{"formula": "NbWMo2S8", "sg": "Pmm2, #25", "case": "substitutional I impurity at the S site (site 4 of 4), 1-in-16 replacement", "xc": "DFT-LDA", "density of states within about 0.4 eV of the Fermi level [states/eV per atom]": 0.139}